Simulation summary

| Compound | Case | Theory | Remark | Electrostatic potential offset between vacuum plateaus (top minus bottom) [mV] | Rigid-layer shear (C) mode frequency [cm^-1] | Layer-breathing phonon frequency with the layers treated as rigid [cm^-1] |
|---|---|---|---|---|---|---|
| AbC AcB-stacked antiparallel heterobilayer of MgBr2 on SnSe2 | sites lettered from the bottom, anions in capitals, strained to a common lattice | rev-vdW-DF2 | not checked against measurements | 151.1 | 14.1 | 28.7 |
| antiparallel bilayer of H-WTe2 on SnS2 in AbC BaB stacking | sites lettered from the bottom, anions in capitals, strained to a common lattice | rev-vdW-DF2 | not checked against measurements; rough, as the gap is nearly or fully closed | 406.8 | 12.8 | 26.5 |